- Fm-3m NbN(100)/R3m BaTiO3(11-20) interface: r2SCAN+rVV10 shortest distance across 2.00 Å, interface dipole -0.560 eV
- Pd(001) on LiF(001) (rock salt structure): r2SCAN+rVV10 (remark: this method failed a lab check: a work of adhesion's change between two substrates) work of separation 0.490 J/m², work of adhesion (at most twice the metal's surface energy) 0.494 J/m², contact angle 140 degrees
- GaAlP2 (space group P-4m2): r2SCAN+rVV10 bulk modulus 91 GPa
- bilayer with PtSeTe on top of HfSeS: HSE06 with r2SCAN's spin-orbit shift (remark: unreliable, as it has next to no gap) calculated lower sheet's gap 1.41 eV, calculated upper sheet's gap 1.13 eV
- R-3m LiCoO2(10-14)/P312 SrGeTeO6(11-20) interface, fit 2: r2SCAN+rVV10 work of separation 2.08 J/m², shortest distance across 1.83 Å, interface dipole -0.694 eV
- I41/amd HfSiO4(100) with a P4/mmm TiAl(001) overlayer: r2SCAN+rVV10 with HSE06 band edges (remark: this method failed a lab check: a barrier's change between two metals on one substrate) electron barrier 2.28 eV, hole barrier 5.01 eV
- InSb/Hg0.5Cd0.5Te heterojunction on InSb(110): HSE06 with spin–orbit coupling (remark: this method failed a lab check: barrier for electrons) electron barrier from the first layer into the second -0.0181 eV
- Ag(111)/tetragonal zirconia-type ZrO2(101) stack: r2SCAN+rVV10 with HSE06 band edges electron barrier 1.56 eV